First-principles data

When the aqueous species GeF3–OSi(OH)3 (dash indicates the target bond, before onset of attack) is calculated with B3LYP-D4/C-PCM, the Ge-O bond distance (bond to the leaving group) is 1.718 Å. When the third transition state in the aqueous cleavage of the Ge-O bond of Ge(OH)3-OSiH3 (a cluster model of SiGe's oxide) by HF (1 further explicit water, etchant at 1 mol/L, associative path; at this point: Ge-O breaks) is calculated with B3LYP-D4/C-PCM, the Ge-O bond distance (bond to the leaving group) is 2.627 Å and the abs(ν_imag) is 90 cm-1. When the sixth intermediate in the aqueous cleavage of the Ge-O bond of Ge(OH)3-OSiH3 (a cluster model of SiGe's oxide) by oxalic acid (3 further explicit waters, etchant at 1 mol/L, associative path; at this point: adduct) is calculated with B3LYP-D4/C-PCM, the Ge-O bond distance (bond to the leaving group) is 2.112 Å.